First-principles data

- amorphous In-Ga-Zn-O (In:Ga:Zn = 3:1:1), In atom (bonded to 5 O; 3.15 Å from the defect) at interstitial H (charge +1; as a hydroxyl; nearest metals In at 2.6 Å, In at 2.6 Å, In at 2.8 Å, In at 2.9 Å and In at 3.1 Å): r2SCAN (remark: such values missed their lab check, which had only other elements; a learned potential made the glass) ¹¹⁵In quadrupolar coupling constant C_Q -312 MHz, quadrupolar asymmetry 0.46